AgAu3Sn2S4Te2 (P1) by DFT-r2SCAN (remark: doubtful: it includes the strain energy of another functional's geometry) -> enthalpy of mixing ΔH_mix from the Cmc21 end members Ag2SnS2Te and Au2SnS2Te 33.34 meV atom⁻¹